crystal & system & method & remark & (-1/-2) charge transition level above the VBM of 4H-SiC [eV] \\
\hline
interstitial oxygen near the 4H-SiC(1$\bar{1}$00)/SiO$_{2}$ interface & 0.0 Å into the 4H-SiC from interface 2, bonded to 2 Si at charge +1, bonded to 2 Si at charge -2 & DFT-r2SCAN & one site in one model; a metastable level in HSE06; its rebonding leaves an atom further out short of a bond; the defect moves or rebonds away from this site; its depth differs with its charge; the same calculation in HSE06 missed its lab check & 1.53 \\